First-principles data

1. free-standing (011) slab of antipolar orthorhombic (Pbca) HfO2 with 5 cation layers, indices based on a 10.0 × 5.2 × 5.0 Å unit cell, bare surfaces: r2SCAN+rVV10 (remark: not checked against measurements; it may have no barrier to the lower form; only metastable; the k-mesh can miss a band edge) ionisation energy (mean of both faces) 6.54 eV, electron affinity (mean of both faces) 2.13 eV, calculated band gap (counting any surface states) 4.41 eV
2. Ga dangling bond (backed by three As) with added H near the interface of HfO2 on GaAs(110), 0.9 Å into the GaAs from interface 1, its upper (110) face against HfO2: DFT (r2SCAN) (remark: one site in one model; a lower structure may be missing; not checked against measurements) binding energy (positive if bound) relative to interstitial H 6.4 Å into the GaAs (Fermi level at the VBM of GaAs) 1.10 eV, binding energy (positive if bound) relative to interstitial H 6.4 Å into the GaAs (Fermi level at mid-gap of GaAs) 1.95 eV, binding energy (positive if bound) relative to interstitial H 6.4 Å into the GaAs (Fermi level at the CBM of GaAs) 2.03 eV
3. amorphous In-Ga-Zn-O (In:Ga:Zn = 5:1:3), O atom (bonded to 3 In and 1 Zn; 3.67 Å from the defect) at interstitial H (charge -1; as a hydroxyl; nearest metals Zn at 2.4 Å, In at 2.6 Å, Zn at 2.6 Å, In at 2.7 Å and Zn at 2.9 Å): HSE06 on r2SCAN geometries (remark: such values missed their lab check; a learned potential made the glass; it may ionize in a larger cell; metals trap two of the electrons, and in HSE06 such forms are almost never as stable as charge +1; includes a lasting rearrangement of the glass) quadrupole coupling C_Q of ¹⁷O -2.63 MHz
4. InGaZnO4 (P2/m), Co atom occupying a Ga lattice site, cation-ordered cell, minimum-energy defect configuration for every charge state: hybrid DFT (HSE06) (remark: the supercell may bias an open shell's anisotropy; not checked against measurements) change in formation energy at a hydrostatic volume change of -1.5% (charge 0) 3 meV, change in formation energy at a hydrostatic volume change of +1.5% (charge 0) -3 meV, change in formation energy at -2% biaxial strain in the (001) plane (charge 0) 11 meV, change in formation energy at +2% biaxial strain in the (001) plane (charge 0) 0 meV, change in formation energy at -1% strain under uniaxial stress along [100] (charge 0) -9 meV, change in formation energy at +1% strain under uniaxial stress along [100] (charge 0) 8 meV
5. AlHI(ads) → AlH(ads) + I(ads) on IrAl(110) with mixed Al/Ir termination: harmonic transition-state theory on rev-vdW-DF2 (remark: this method missed its lab check on barriers; a bond is so stretched that an adsorbate may be little more than its pieces; the barrier may be far too high, as the path may not begin at the reactant's lowest pose; DFT didn't follow the whole path; the saddle is mainly another motion than the bond's breaking) log10 of the forward rate constant in s⁻¹ (200 °C) 4.1, log10 of the forward rate constant in s⁻¹ (300 °C) 5.5, log10 of the forward rate constant in s⁻¹ (400 °C) 6.5
6. a (001) superlattice of rutile TiO2 and ZrO2, 2 and 1 cation planes in turn, stress-free, space group C2/c, the ideal rutile cell's axes a ≤ b, single domain at 0 K and fixed strain: DFT-PBEsol (remark: the same calculation in r2SCAN+rVV10 missed its lab check; the rutile cell can't hold a distortion that may lower it; undoped rutile TiO2 comes out much too soft) permittivity between fields of ±1 MV/cm (normal to the layers) 114, polarization induced by 1 MV/cm (normal to the layers) 9.97 μC/cm², energy density stored at 1 MV/cm (normal to the layers) 5.02 J/cm³
7. SiO2 on (001) silicon (model 2), O atom (bonded to 2 Si at 1.62 to 1.64 Å with an angle of 145°; 3.4 Å from the defect's centre; 1.4 Å into the amorphous SiO2 from the interface) at a Si dangling bond (backed by three Si, a model of the Pb1 centre) (charge 0; spin moment 1 μB; 1.1 Å into the Si from the interface) in a stack: hybrid DFT (HSE06) (remark: one small model of the interface) intrinsic-atomic-orbital (IAO) charge of O (ground state) -0.90 e
8. Ga2O3(010) (β phase, bare surface), ligand transfer O* + SiF4 → O-SiF3* + F*, which hands F to a top Ga atom (originally bonded to 3 O), cell area 1.37 nm²: r2SCAN+rVV10 (remark: not checked against measurements; a higher saddle may lie on the way; the saddle covers only a later part of the step; the saddle covers only part of the step; the surface is metastable, as it has a lower form) reverse barrier 0.23 eV